Computed values

We ran r2SCAN+rVV10 on RbScSe2 (space group P63/mmc) and found that its net magnetic moment μ is 0.00 μB per atom.

We ran r2SCAN+rVV10 on Rb6NaO2I (space group Fm-3m) and found that its net magnetic moment μ is 0.00 μB per atom.